DFT results

Calculations on a phosphorus-on-nitrogen substitution in zinc-blende aluminum nitride (1 in every 27 substituted) with hybrid DFT (HSE06) yield a computed widest band gap in the vicinity of the Fermi level of 3.311 eV and a computed gap between the highest occupied and lowest unoccupied levels of 3.311 eV. Experiment gives undoped AlN (zincblende, F-43m) a band gap of 5.34 eV. Calculations on a zinc-on-gallium substitution (site 2 of 2) in Al3Ga2InP6 in #8 (1 in every 6 substituted) with PBE+D3(BJ) yield a computed widest band gap in the vicinity of the Fermi level of 1.440 eV and a computed gap between the highest occupied and lowest unoccupied levels of 0.000 eV. With HSEsol, we obtain for a nitrogen-on-oxygen substitution (6-fold site) in ZrHfSr2O6 in #87 (1 in every 24 substituted) a computed widest band gap in the vicinity of the Fermi level of 3.851 eV, a computed gap between the highest occupied and lowest unoccupied levels of 0.000 eV, a total spin moment per cell of 1 μ_B and a maximum local spin moment of 0.638 μ_B. With DFT-PBEsol, we obtain for a phosphorus-on-tellurium substitution in antifluorite rubidium telluride (1 in every 8 substituted) a computed widest band gap in the vicinity of the Fermi level of 1.204 eV and a computed gap between the highest occupied and lowest unoccupied levels of 0.000 eV. Experimentally, undoped Rb2Te (phase not stated) has a band gap of 3.3 eV.